* ZrSnO3 (space group R-3): a search for hops corrected in HSE06 (with a learned potential, which alone relaxed some or all structures) (remark: here with no correction for the supercell's size) E$_{m}$(V_O) along the lowest-barrier path (HSE06) 0.64 eV
* PbGe$_{2}$O$_{6}$ (space group P4$_{2}$/mnm, No. 136), ion: O, by: vacancy, directions: 1: a search for hops corrected in HSE06 (with a learned potential, which alone relaxed some or all structures) (remark: here with no correction for the supercell's size) E$_{m}$(V_O) along the lowest-barrier path (HSE06) 0.84 eV